Formula & Space group & Functional & Result \\
\hline
Sc$_{2}$Co$_{2}$Sn$_{2}$C & C2/m & r2SCAN & 3d-projected electron count per Sc site in the occupied bands 1.9; E$_{F}$-referenced center of mass of the occupied Sc 3d partial DOS -2.42 eV; 3d-projected electron count per Co site in the occupied bands 7.9; E$_{F}$-referenced center of mass of the occupied Co 3d partial DOS -2.14 eV; 5s-projected electron count per Sn site in the occupied bands 1.4; E$_{F}$-referenced center of mass of the occupied Sn 5s partial DOS -7.99 eV \\
Ba6As2SeS & P21/c & r2SCAN+rVV10 & 5p-projected electron count per Ba site in the occupied bands 6.0; VBM-referenced center of mass of the occupied Ba 5p partial DOS -14.39 eV; 4s-projected electron count per As site in the occupied bands 1.8; VBM-referenced center of mass of the occupied As 4s partial DOS -9.91 eV; 4p-projected electron count per As site in the occupied bands 4.9; VBM-referenced center of mass of the occupied As 4p partial DOS -1.93 eV \\
C$_{9}$H$_{12}$F$_{9}$OP & R3c & r2SCAN+rVV10 & 2p-projected electron count per O site in the occupied bands 5.0; VBM-referenced center of mass of the occupied O 2p partial DOS -1.26 eV; 2p-projected electron count per F site in the occupied bands 5.3; VBM-referenced center of mass of the occupied F 2p partial DOS -5.31 eV \\
NdCuSn & P6$_{3}$mc & r2SCAN & 5d-projected electron count per Nd site in the occupied bands 2.3; E$_{F}$-referenced center of mass of the occupied Nd 5d partial DOS -2.42 eV; 3d-projected electron count per Cu site in the occupied bands 9.7; E$_{F}$-referenced center of mass of the occupied Cu 3d partial DOS -3.20 eV; 5s-projected electron count per Sn site in the occupied bands 1.4; E$_{F}$-referenced center of mass of the occupied Sn 5s partial DOS -7.77 eV \\
CuCd(SeO$_{3}$)$_{2}$ & P2$_{1}$/c & r2SCAN+U & 2p-projected electron count per O site in the occupied bands 5.0; VBM-referenced center of mass of the occupied O 2p partial DOS -2.82 eV \\
Ba$_{4}$H$_{4}$ICl$_{3}$ & P4mm & r2SCAN+rVV10 & 5p-projected electron count per Ba site in the occupied bands 6.0; VBM-referenced center of mass of the occupied Ba 5p partial DOS -11.42 eV; 1s-projected electron count per H site in the occupied bands 1.7; VBM-referenced center of mass of the occupied H 1s partial DOS -0.59 eV; 5p-projected electron count per I site in the occupied bands 5.7; VBM-referenced center of mass of the occupied I 5p partial DOS -1.68 eV \\
C$_{10}$H$_{8}$CdN$_{2}$O$_{4}$S & P-42$_{1}$m & r2SCAN+rVV10 & 2p-projected electron count per N site in the occupied bands 3.6; VBM-referenced center of mass of the occupied N 2p partial DOS -4.58 eV; 1s-projected electron count per H site in the occupied bands 0.7; VBM-referenced center of mass of the occupied H 1s partial DOS -6.33 eV; 4d-projected electron count per Cd site in the occupied bands 10; VBM-referenced center of mass of the occupied Cd 4d partial DOS -6.07 eV \\
Cu$_{2}$NiF$_{6}$ & C2/c & r2SCAN+U & 3d-projected electron count per Cu site in the occupied bands 9.1; VBM-referenced center of mass of the occupied Cu 3d partial DOS -2.81 eV; 3d-projected electron count per Ni site in the occupied bands 8.1; VBM-referenced center of mass of the occupied Ni 3d partial DOS -1.49 eV; 2p-projected electron count per F site in the occupied bands 5.7; VBM-referenced center of mass of the occupied F 2p partial DOS -2.91 eV \\
Sc$_{6}$InSi$_{2}$ & Immm & r2SCAN & 3d-projected electron count per Sc site in the occupied bands 1.8; E$_{F}$-referenced center of mass of the occupied Sc 3d partial DOS -1.37 eV; 5s-projected electron count per In site in the occupied bands 1.3; E$_{F}$-referenced center of mass of the occupied In 5s partial DOS -5.90 eV; 5p-projected electron count per In site in the occupied bands 2.9; E$_{F}$-referenced center of mass of the occupied In 5p partial DOS -2.02 eV \\
TeSe$_{2}$ & R-3m & r2SCAN+rVV10 & 5s-projected electron count per Te site in the occupied bands 2.0; VBM-referenced center of mass of the occupied Te 5s partial DOS -11.59 eV; 5p-projected electron count per Te site in the occupied bands 3.2; 4p-projected electron count per Se site in the occupied bands 4.4; VBM-referenced center of mass of the occupied Se 4p partial DOS -2.64 eV \\
Ba$_{2}$Pd$_{4}$Zn$_{3}$Sn & P-4m2 & r2SCAN & 5p-projected electron count per Ba site in the occupied bands 6.0; E$_{F}$-referenced center of mass of the occupied Ba 5p partial DOS -13.47 eV; 4d-projected electron count per Pd site in the occupied bands 9.6; E$_{F}$-referenced center of mass of the occupied Pd 4d partial DOS -2.95 eV; 3d-projected electron count per Zn site in the occupied bands 10; E$_{F}$-referenced center of mass of the occupied Zn 3d partial DOS -7.23 eV \\
Ni$_{5}$Ga$_{2}$Al & Cmmm & r2SCAN & 3d-projected electron count per Ni site in the occupied bands 8.9; E$_{F}$-referenced center of mass of the occupied Ni 3d partial DOS -2.16 eV; 4s-projected electron count per Ga site in the occupied bands 1.2; E$_{F}$-referenced center of mass of the occupied Ga 4s partial DOS -7.71 eV; 4p-projected electron count per Ga site in the occupied bands 2.5; E$_{F}$-referenced center of mass of the occupied Ga 4p partial DOS -4.56 eV \\